Calculated properties

Task: estimate the PBEsol result for wurtzite indium nitride [P6_3mc, No. 186] (+0.75% biaxial strain parallel to (0001)).
Answer: lowest Γ-point phonon frequency excluding acoustic modes (imaginary reported as negative) 85.42 cm^-1